formula; symmetry; case; theory; remark; result
β-Si3N4(0001) with 6.0 NH2 and 6.0 NH per nm²; -; "band of the bend of NH bonded to two Si (the higher in wavenumber of 2 such; one mode per cell) at the reacting site after the step Ru(chd)(CO)3 → Ru(chd)(CO)2* + CO (chd = 1,3-cyclohexadiene), 1.5 nm² cell"; rev-vdW-DF2; "such values missed their lab check in r2SCAN+rVV10; the product may have lower forms"; harmonic vibrational frequency 1164 cm⁻¹
α-cristobalite SiO2(101) surface with 4.9 single silanol groups per nm²; -; "band of the bend of CH bonded to two C and Hf (the 5th highest in wavenumber of 6 such; 4 modes per cell) at the reacting site before the step O-Hf(C5H5)2Cl* + H2O → O-Hf(C5H5)2(OH)* + HCl (earlier: HfCp2Cl2 binds at O-H and loses Cl as HCl), 1.6 nm² cell"; r2SCAN+rVV10; such values missed their lab check in r2SCAN+rVV10; "intensity-weighted average harmonic wavenumber 925 cm⁻¹; harmonic frequency with H replaced by D 746 cm⁻¹"
bare (0001)-oriented Ru; -; "band of the antisymmetric deformation of CH3 bonded to Ru and Si (mixed with the antisymmetric deformation of CH3 bonded to Si; the higher in wavenumber of 2 such; 2 modes per cell) at the reacting site after the step SiHMe3 → SiMe3* + H*, 1.0 nm² cell"; rev-vdW-DF2; "such values missed their lab check in r2SCAN+rVV10; the product may have lower forms"; intensity-weighted average harmonic wavenumber 1388 cm⁻¹
CuAu-I ordered InGaAs2; P-4m2; vacancy-beryllium pair (V_As–Be_Ga), In and Ga in alternate (001) planes (the real alloy is mostly random), charge +2, Cs symmetry, local vibrational mode: the 3rd highest of 3; HSE06 at r2SCAN's lattice; -; harmonic frequency calculated in the 64-atom host supercell with one k-point 306 cm⁻¹
bare Si(001) slab with the (2×1) reconstruction; -; "band of the symmetric Si-C stretch of CH bonded to three Si (mixed with the Si-P stretch of PH2 bonded to Si; one mode per cell) at the reacting site after the step PH3(g) → PH2* + H* (at the two atoms of one dimer (bare Si and bare C)), 2.4 nm² cell"; r2SCAN+rVV10; "the product may have lower forms; less sure, as it couples to atoms that were held"; harmonic vibrational frequency 490 cm⁻¹
a-HfO2 (6.7 OH/nm²); -; "band of the bend of OH bonded to two Hf (mixed with the antisymmetric Hf-O stretch of OH bonded to two Hf; the 5th highest in wavenumber of 6 such; 3 modes per cell) at the reacting site before the step O-H* + O-HfCl3* → (O)2HfCl2* + HCl (earlier: HfCl4 binds at O-H and loses Cl as HCl), 1.2 nm² cell"; PBEsol; "such values missed their lab check in r2SCAN+rVV10; one small patch, and a learned potential made the glass"; intensity-weighted average harmonic wavenumber 608 cm⁻¹
O/W(110) (2×1), 0.5 ML in threefold hollow sites; -; "band of the rock of CH3 bonded to N (the highest in wavenumber of 3 such; one mode per cell) at the reacting site after the step SiMe3(NMe2) → SiMe3* + NMe2*, 1.1 nm² cell"; r2SCAN+rVV10; "such values missed their lab check in r2SCAN+rVV10; the product may have lower forms"; "harmonic vibrational frequency 1205 cm⁻¹; harmonic frequency with H replaced by D 1060 cm⁻¹"
a-InGaZnO4 (6.9 OH/nm²); -; band of the antisymmetric deformation of CH3 bonded to Ga (2 modes per cell) at the reacting site after the step O-GaMe2* + H2O → O-GaMe(OH)* + CH4 (earlier: GaMe3 binds at O-H and loses Me as CH4), 1.2 nm² cell; rev-vdW-DF2; "such values missed their lab check in r2SCAN+rVV10; one small patch, and a learned potential made the glass; the product may have lower forms"; intensity-weighted average harmonic wavenumber 1406 cm⁻¹